{"formula": "Pb4S3Se", "sg": "R-3m", "case": "-2.4% uniaxial strain along [0001]", "xc": "DFT (LDA)", "lowest Γ-point phonon frequency excluding acoustic modes (imaginary reported as negative) [cm^-1]": 30.89}
{"formula": "MgScTe2I", "sg": "I-4m2", "xc": "DFT-PBEsol", "lowest Γ-point phonon frequency excluding acoustic modes (imaginary reported as negative) [cm^-1]": -25.04}
{"formula": "Mg-Bi compound MgBi", "sg": "P-6m2", "case": "+1% biaxial strain in the (0001) plane", "xc": "DFT-PBEsol", "lowest Γ-point phonon frequency excluding acoustic modes (imaginary reported as negative) [cm^-1]": 112.7}
{"formula": "wurtzite InAs", "sg": "P63mc", "xc": "PBE+D3(BJ)", "lowest Γ-point phonon frequency excluding acoustic modes (imaginary reported as negative) [cm^-1]": 36.31}
{"formula": "gallium aluminum arsenide Ga3AlAs4", "sg": "Amm2", "case": "+4.5% shear strain between [100] and [010]", "xc": "GFN1-xTB (tight binding)", "lowest Γ-point phonon frequency excluding acoustic modes (imaginary reported as negative) [cm^-1]": 41.46}
{"formula": "barium gallium tantalum oxide Ba2GaTaO6", "sg": "P4/mmm", "case": "+2.4% biaxial strain in the (100) plane, other dimensions held", "xc": "DFT-PBEsol", "lowest Γ-point phonon frequency excluding acoustic modes (imaginary reported as negative) [cm^-1]": -105.4}
{"formula": "double perovskite Cs2NaBiF6", "xc": "MACE-MPA-0 (machine-learned potential)", "lowest Γ-point phonon frequency excluding acoustic modes (imaginary reported as negative) [cm^-1]": 49.67}
{"formula": "AlB3As4", "sg": "Pmm2", "case": "at 1.5 GPa", "xc": "GFN1-xTB (tight binding)", "lowest Γ-point phonon frequency excluding acoustic modes (imaginary reported as negative) [cm^-1]": -309.0}
{"formula": "rocksalt TiN", "sg": "Fm-3m", "case": "-0.75% biaxial strain in the (001) plane", "xc": "r2SCAN+rVV10", "lowest Γ-point phonon frequency excluding acoustic modes (imaginary reported as negative) [cm^-1]": 521.7}
{"formula": "Sc2InBN4", "sg": "P2/m", "xc": "PET-OMat-S (machine-learned potential)", "lowest Γ-point phonon frequency excluding acoustic modes (imaginary reported as negative) [cm^-1]": -91.35}
{"formula": "copper zinc lead sulfide Cu2ZnPbS4", "sg": "Pmn2_1", "xc": "PET-OMAD-S (machine-learned potential)", "lowest Γ-point phonon frequency excluding acoustic modes (imaginary reported as negative) [cm^-1]": 44.77}
{"formula": "lithium cobalt fluoride Li4CoF7", "sg": "F-43m", "xc": "DFT-PBE", "lowest Γ-point phonon frequency excluding acoustic modes (imaginary reported as negative) [cm^-1]": 83.40}
{"formula": "wurtzite BP", "sg": "P63mc", "case": "at 10 GPa", "xc": "DFT (r2SCAN)", "lowest Γ-point phonon frequency excluding acoustic modes (imaginary reported as negative) [cm^-1]": 221.2, "average high-frequency dielectric constant": 8.672, "experimental value": "BP (zincblende, F-43m) at ambient pressure: electronic permittivity = 8.6"}
{"formula": "hexagonal Li3P", "sg": "P63/mmc", "case": "+3% biaxial strain in the (0001) plane, other dimensions held", "xc": "revPBE+D3(BJ)", "lowest Γ-point phonon frequency excluding acoustic modes (imaginary reported as negative) [cm^-1]": 130.5}
{"formula": "vanadium cobalt silicide VCoSi", "sg": "F-43m", "xc": "PET-OMat-S (machine-learned potential)", "lowest Γ-point phonon frequency excluding acoustic modes (imaginary reported as negative) [cm^-1]": 296.1}
{"formula": "CuAsCl4", "sg": "C2/m", "xc": "DFT (LDA)", "lowest Γ-point phonon frequency excluding acoustic modes (imaginary reported as negative) [cm^-1]": -58.42}
{"formula": "zincblende CdO", "case": "+0.75% biaxial strain in the (001) plane", "xc": "DFT (LDA)", "lowest Γ-point phonon frequency excluding acoustic modes (imaginary reported as negative) [cm^-1]": 345.2}
{"formula": "Na2CO3", "sg": "C2/m", "case": "+0.75% biaxial strain in the (001) plane", "xc": "DFT (r2SCAN)", "lowest Γ-point phonon frequency excluding acoustic modes (imaginary reported as negative) [cm^-1]": -56.46, "average high-frequency dielectric constant": 2.269, "orientationally averaged refractive index in the long-wavelength limit": 1.506, "experimental value": "unstrained Na2CO3 (C2/m): refractive index = 1.535 (powder)"}
{"formula": "δ-GaSe", "xc": "r2SCAN+D3(BJ)-ATM", "lowest Γ-point phonon frequency excluding acoustic modes (imaginary reported as negative) [cm^-1]": 11.83, "average high-frequency dielectric constant": 6.731, "orientationally averaged refractive index in the long-wavelength limit": 2.594, "experimental value": "GaSe (phase not stated): electronic permittivity = 7.443 (high frequency), refractive index = 3 (at 514 nm)"}
{"formula": "NiAgCu2", "sg": "P2/m", "xc": "PET-OMat-S (machine-learned potential)", "lowest Γ-point phonon frequency excluding acoustic modes (imaginary reported as negative) [cm^-1]": 73.46}
{"formula": "Fe6TeSe5", "sg": "R32", "xc": "MACE-MPA-0 (machine-learned potential)", "remark": "doubtful: it relaxed to a cell whose proportions differ from the given one's by over 8%", "lowest Γ-point phonon frequency excluding acoustic modes (imaginary reported as negative) [cm^-1]": 67.34}
{"formula": "In4PN3", "sg": "P-43m", "xc": "DFT-PBE", "lowest Γ-point phonon frequency excluding acoustic modes (imaginary reported as negative) [cm^-1]": 93.78}
{"formula": "Hg3S2Se", "sg": "P31m", "xc": "PET-OMat-S (machine-learned potential)", "lowest Γ-point phonon frequency excluding acoustic modes (imaginary reported as negative) [cm^-1]": 23.88}
{"formula": "rocksalt LiCl", "sg": "Fm-3m", "case": "-2% biaxial strain in the (110) plane", "xc": "DFT (LDA)", "lowest Γ-point phonon frequency excluding acoustic modes (imaginary reported as negative) [cm^-1]": 232.0}
{"formula": "In2FBr", "sg": "P4/mmm", "xc": "PET-MAD-S 1.6 (machine-learned potential)", "lowest Γ-point phonon frequency excluding acoustic modes (imaginary reported as negative) [cm^-1]": -152.6}
{"formula": "SnSiO4", "sg": "Cmmm", "case": "+1.8% shear strain between [100] and [001]", "xc": "CHGNet 0.3.0 (machine-learned potential)", "lowest Γ-point phonon frequency excluding acoustic modes (imaginary reported as negative) [cm^-1]": 117.1}
{"formula": "calcium zirconium titanium oxide Ca2ZrTiO6", "sg": "Pmm2", "xc": "DFT-PBE", "lowest Γ-point phonon frequency excluding acoustic modes (imaginary reported as negative) [cm^-1]": 73.58, "average high-frequency dielectric constant": 4.416, "orientationally averaged refractive index in the long-wavelength limit": 2.101}
{"formula": "Hg3PO4I", "sg": "P2_13", "xc": "SevenNet-0+D3(BJ) (machine-learned potential)", "lowest Γ-point phonon frequency excluding acoustic modes (imaginary reported as negative) [cm^-1]": 16.90}
{"formula": "lutetium tantalum niobium oxide Lu2TaNbO8", "sg": "P2", "xc": "MACE-MPA-0 (machine-learned potential)", "lowest Γ-point phonon frequency excluding acoustic modes (imaginary reported as negative) [cm^-1]": 84.80}
{"formula": "BaCaF2Cl2", "sg": "P4mm", "xc": "DFT (LDA)", "lowest Γ-point phonon frequency excluding acoustic modes (imaginary reported as negative) [cm^-1]": 104.9, "average high-frequency dielectric constant": 3.229, "orientationally averaged refractive index in the long-wavelength limit": 1.797, "extraordinary minus ordinary refractive index": -0.019}
{"formula": "Pb2HfZrO6", "sg": "I4mm", "xc": "SevenNet-0 (machine-learned potential)", "lowest Γ-point phonon frequency excluding acoustic modes (imaginary reported as negative) [cm^-1]": -58.88}
{"formula": "cubic perovskite CsCaF3", "sg": "Pm-3m", "xc": "DFT (r2SCAN)", "lowest Γ-point phonon frequency excluding acoustic modes (imaginary reported as negative) [cm^-1]": 94.42, "average high-frequency dielectric constant": 2.272, "orientationally averaged refractive index in the long-wavelength limit": 1.507, "extraordinary minus ordinary refractive index": 0.000}